Calculated properties

Crystal; Symmetry; System; Functional; Remark; Result
rutile GeO2; P42/mnm; +0.5% biaxial strain in the (001) plane; PET-MAD-S 1.6 (machine-learned potential); -; "elastic strain energy 0.544 meV/atom; average in-plane stress (σ_xx + σ_yy)/2 (tensile > 0) 1.852 GPa"
AgCuAl2; P2/m; -2.4% biaxial strain in the (001) plane; EAM (force field); doubtful: it relaxed to a cell whose proportions differ from the given one's by over 8%; "elastic strain energy 12.52 meV/atom; average in-plane stress (σ_xx + σ_yy)/2 (tensile > 0) -5.531 GPa"
Hf2Ti2C3N; R3m; +1.6% uniaxial strain along [1-100]; PET-OMAD-S (machine-learned potential); -; "elastic strain energy 3.407 meV/atom; uniaxial tensile stress (negative in compression) 6.267 GPa"
hexagonal MgZnNF; P-6m2; -1% biaxial strain in the (0001) plane; SevenNet-0 (machine-learned potential); -; "elastic strain energy 1.890 meV/atom; average in-plane stress (σ_xx + σ_yy)/2 (tensile > 0) -2.480 GPa"
MoSSe; -; sheet, +3% biaxial strain in its plane; WC; -; "elastic strain energy 23.97 meV/atom; mean in-plane stress (σ_xx + σ_yy)/2 (negative in compression) 4.190 N/m"
Nb2AsP; Cc; +1.6% biaxial strain in the (001) plane; r2SCAN; -; "elastic strain energy 8.475 meV/atom; average in-plane stress (σ_xx + σ_yy)/2 (tensile > 0) 5.203 GPa"
ZnSnO3; C2/m; -3% uniaxial strain along [001]; LDA; -; "elastic strain energy 3.605 meV/atom; uniaxial tensile stress (negative in compression) -2.966 GPa"
hexagonal MnPtGa intermetallic; P63/mmc; -1.6% biaxial strain in the (0001) plane; SevenNet-0 (machine-learned potential); -; "elastic strain energy 5.986 meV/atom; average in-plane stress (σ_xx + σ_yy)/2 (tensile > 0) -4.144 GPa"